Relaxed structures from a DFT study of the aqueous oxidation of the In-Sb bond of In(OH)2(H2O)-SbH2 (a cluster model of InSb) by Br2; 3 further explicit waters

They can include metastable forms and fragments. Learned potentials proposed many of the starting structures.

The reactants' complex (2 Br, 12 H, 1 In, 6 O and 1 Sb atoms, singlet), relaxed in B3LYP-D4 in a continuum of water:
22
pbc="F F F"
O -1.663 -0.167 0
In 0.012 -1.084 0.847
O 0.271 0.188 2.48
O 1.486 -0.149 -0.58
Sb 0.544 -3.829 0.831
Br -2.182 -2.93 -4.446
Br -0.884 -3.478 -2.314
O -1.508 2.113 -1.338
O 1.118 2.425 -0.632
O 0.87 2.738 2.074
H -2.213 -0.82 -0.458
H 0.845 -0.223 3.144
H 0.176 2.416 -0.939
H 2.41 -0.344 -0.354
H -1.08 -4.175 1.264
H 0.164 -4.028 -0.947
H -1.595 1.227 -0.873
H -1.616 1.918 -2.28
H 1.403 0.866 -0.612
H 1.062 2.633 0.335
H 0.677 1.773 2.269
H 1.704 2.929 2.528

The products' complex (2 Br, 12 H, 1 In, 6 O and 1 Sb atoms, singlet), relaxed in B3LYP-D4 in a continuum of water:
22
pbc="F F F"
O 0.998 -0.452 0.747
In -0.084 1.039 -0.241
O -1.53 0.908 1.436
O 1.601 0.864 -1.84
Sb -3.261 1.924 1.945
Br 0.501 3.512 0.111
Br -1.876 0.537 -2.005
O 1.597 -1.626 -2.776
O 0.069 -0.349 3.245
O 0.388 -2.7 -0.585
H 1.946 -0.341 0.569
H 0.612 -1.911 -0.015
H 1.52 1.486 -2.58
H 1.611 -0.054 -2.249
H -4.207 0.996 0.848
H -2.98 3.106 0.731
H 1.009 -1.725 -3.54
H 1.143 -2.107 -2.034
H 0.577 -0.441 2.392
H -1.083 0.527 2.236
H 0.856 -3.448 -0.185
H 0.592 0.257 3.791

An intermediate (2 Br, 12 H, 1 In, 6 O and 1 Sb atoms, singlet), relaxed in B3LYP-D4 in a continuum of water:
22
pbc="F F F"
O 3.079 -1.278 0.369
In 1.099 -0.85 0.166
O -0.523 -1.979 -0.432
O 1.41 -0.39 -2.075
Sb 0.328 1.954 0.483
Br -2.7 -1.012 2.134
Br 2.63 3.144 1.186
O 0.53 -1.19 2.379
O -1.901 1.269 -0.135
O -1.335 -0.286 -2.302
H 3.277 -1.436 1.305
H -1.211 -1.933 0.26
H 1.934 0.413 -2.233
H 0.513 -0.213 -2.448
H -0.486 2.634 1.79
H 0.071 3.059 -0.76
H -1.948 -0.589 -2.988
H 0.902 -0.513 2.97
H -1.818 0.76 -0.985
H -2.213 0.608 0.531
H -0.457 -1.112 2.47
H -1.18 -1.06 -1.685

An intermediate (2 Br, 12 H, 1 In, 6 O and 1 Sb atoms, singlet), relaxed in B3LYP-D4 in a continuum of water:
22
pbc="F F F"
O 1.97 -1.107 -0.202
In -0.074 -0.713 -0.508
O -0.925 -2.796 -0.285
O -0.381 -0.631 -2.551
Sb 0.727 2.294 -0.145
Br -3.218 -0.456 2.736
Br -1.651 3.594 -0.57
O -0.152 -0.7 1.757
O 2.874 1.275 0.328
O -2.204 0.081 -0.302
H 2.351 -1.447 -1.027
H -1.492 -2.911 0.498
H 0.48 -0.622 -2.995
H 2.657 0.304 0.11
H 1.551 3.329 -1.21
H 1 3.187 1.272
H -2.603 -0.053 0.599
H -1.064 -0.687 2.155
H -1.464 -3.079 -1.044
H 3.558 1.553 -0.304
H 0.309 -1.459 2.152
H -2.248 1.045 -0.462

An intermediate (2 Br, 12 H, 1 In, 6 O and 1 Sb atoms, singlet), relaxed in B3LYP-D4 in a continuum of water:
22
pbc="F F F"
O -2.356 2.074 -0.719
In -0.663 1.038 -0.292
O -1.1 -1.093 0.035
O -0.795 1.294 1.936
Sb -0.252 0.084 -3.326
Br 1.423 -1.897 -3.253
Br -3.048 -0.935 2.667
O 1.758 0.277 2.158
O 1.092 -2.142 1.029
O 1.348 1.431 -0.203
H -2.496 2.066 -1.679
H -1.76 -1.186 0.772
H 0.062 0.966 2.305
H -1.498 0.699 2.308
H 0.556 0.9 -4.583
H -1.37 -0.712 -4.334
H 2.529 0.536 2.685
H 1.453 -1.352 1.5
H -0.263 -1.552 0.372
H 1.752 -2.359 0.353
H 1.837 0.741 1.278
H 1.791 1.122 -1.009

The products' complex (2 Br, 12 H, 1 In, 6 O and 1 Sb atoms, singlet), relaxed in B3LYP-D4 in a continuum of water:
22
pbc="F F F"
O -0.527 -0.898 -0.345
In 0.099 1.131 -0.526
O -1.075 1.675 1.297
O 1.591 0.456 -2.148
Sb -2.797 0.848 2.137
Br 1.263 3.493 -0.402
Br -1.746 1.735 -2.317
O 1.805 0.458 0.901
O 0.687 -1.795 1.812
O 0.636 -2.02 -2.433
H 0.117 -1.559 1.018
H 0.025 -2.109 -3.179
H 0.075 -1.714 -1.659
H 1.358 -0.486 -2.391
H -1.927 -0.548 2.63
H -3.228 0.087 0.658
H 1.51 -0.352 1.404
H 2.039 1.125 1.566
H -1.495 -0.929 -0.29
H -1.024 2.623 1.503
H 2.502 0.426 -1.814
H 0.113 -1.648 2.58
